Calculated properties

With PBEsol ΔSCF on r²SCAN+rVV10 geometries, we obtain for an Al atom (in CH3Al; bonded to C, and to 3 O of the surface) of reacted AlMe3 (split into CH3Al (on O) and 2 × CH3 (on Al)) on bare α-Al2O3(0001) (coverage 0.73 per nm²) (remark: its lab check passed, but had no case like this; other products may be lower) an Al 2p3/2 core-level shift with respect to the substrate line of 0.27 eV. Calculations on a surface Al atom (bonded to 6 Ru and 3 Al, and to F of the adsorbate; 0.1 Å above the adsorbate-free surface's top heavy atom) beside intact adsorbed TaF5 on pristine RuAl(110) (surface coverage 1.00 nm⁻²) with RPBE ΔSCF on r²SCAN+rVV10 geometries (remark: its lab check passed, but had no case like this) yield an Al 2p3/2 core-level shift with respect to the substrate line of 0.73 eV. Calculations on an Al atom (in AlClH2N; bonded to N and Cl, and to 2 N of the surface) of the adsorbed product of the step N-AlMeCl* + NH3 → N-AlCl(NH2)* + CH4 (earlier: AlMe2Cl monomer binds at N-H and loses Me as CH4) on AlN(10-10), with one NH2 on each top Al and one H on each top N (coverage 1.08 per nm²) with r²SCAN ΔSCF on r²SCAN+rVV10 geometries (remark: not checked against measurements; the product may have lower forms) yield an Al 2p3/2 core-level shift with respect to Al bound to 2 C and Cl in gaseous dimethylaluminum chloride of -2.32 eV, an initial-state part of the Al 2p3/2 shift (relative to Al bonded to 2 C and Cl in gaseous AlMe2Cl) of -0.91 eV and a final-state (screening) part of the Al 2p3/2 shift (relative to Al bonded to 2 C and Cl in gaseous AlMe2Cl) of -1.41 eV. With PBEsol ΔSCF on r²SCAN+rVV10 geometries, we obtain for a surface Al atom (bonded to 6 Ni and 3 Al, and to F of the adsorbate; 0.2 Å above the adsorbate-free surface's top heavy atom) beside reacted ClF3 (split into Cl (on Al and Ni) and 3 × F (on Al)) on pristine NiAl(110) (surface coverage 1.08 nm⁻²) (remark: its lab check passed, but had no case like this; other products may be lower) an Al 2p3/2 core-level shift with respect to the substrate line of 0.18 eV. With r²SCAN ΔSCF on r²SCAN+rVV10 geometries, we obtain for an Al atom (bonded to 3 Cl, and to O of the surface) of intact adsorbed AlCl3 on (101) face of alpha-cristobalite SiO2 with 2.4 O-bound trimethylsilyl groups and 2.4 OH groups per square nanometre (surface coverage 0.61 nm⁻²) (remark: not checked against measurements; one of several forms of this termination) a XPS chemical shift of Al 2p3/2 vs. Al bonded to 3 Cl in AlCl3(g) of -2.31 eV, an Al 2p3/2 BE shift, initial-state part (reference: Al bonded to 3 Cl in gas-phase AlCl3) of -1.37 eV and a screening contribution to the Al 2p3/2 binding energy shift with respect to Al bound to 3 Cl atoms in gaseous AlCl3 of -0.94 eV. With r²SCAN ΔSCF on r²SCAN+rVV10 geometries, we obtain for an Al atom (bonded to 2 C and Cl, and to O of the surface) of intact adsorbed AlMe2Cl on Mo(110), with half a layer of O in threefold hollows (2×1) (coverage 0.89 per nm²) (remark: not checked against measurements; at best metastable, as a reacted form is lower) an Al 2p3/2 CLS (reference: Al bonded to 2 C and Cl in AlMe2Cl gas, WF of the adsorbate-free surface added) of -1.94 eV, an initial-state part of the Al 2p3/2 shift (relative to Al bonded to 2 C and Cl in gaseous AlMe2Cl, after adding the adsorbate-free surface's work function) of 0.05 eV and a final-state (screening) part of the Al 2p3/2 shift (relative to Al bonded to 2 C and Cl in gaseous AlMe2Cl, after adding the adsorbate-free surface's work function) of -1.99 eV.